compound & space group & system & functional & shortest Au–Au distance [angstrom] \\
\hline
Pt9AuHg2P2 & Cmmm & pair in the middle configuration & DFT (r2SCAN) & 3.957 \\
Sc8Al7Au & I4/mmm & dopants close together & DFT (r2SCAN) & 3.960 \\